Computed values

We ran r2SCAN on Fe on Ga's site next to a vacancy of N in wurtzite GaN (space group P63mc) (net spin 5 μB at charge +3 and 4 μB at charge +2, in a metastable form at charge +3) (remark: one charge would lose its carrier to a band; such values missed their lab check) and found that its effective phonon energy at charge +3, +3/+2 configuration coordinate is 20 meV, its relaxation energy in charge state +2, from the equilibrium geometry of charge state +3 is 0.42 eV, its HR factor, q = +2, starting at the q = +3 geometry is 15 and its effective phonon energy at charge +2, +3/+2 configuration coordinate is 20 meV.

We ran HSE06 on Al<sub>Hf</sub>-Al<sub>Hf</sub> in monoclinic HfO<sub>2</sub> (space group P2<sub>1</sub>/c) (total spin moment of 1 μB in the -1 charge state and 0 μB in the -2 charge state, with a metastable structure in the -2 charge state) (remark: one charge is never the lowest (negative U); one vibration describes it poorly; such values missed their lab check) and found that its effective phonon energy at charge -1, -1/-2 configuration coordinate is 36 meV, its HR factor, q = -2, starting at the q = -1 geometry is 40, its effective phonon energy at charge -2, -1/-2 configuration coordinate is 45 meV and its emission FWHM at 0 K for electron capture in charge state -1 is 0.51 eV.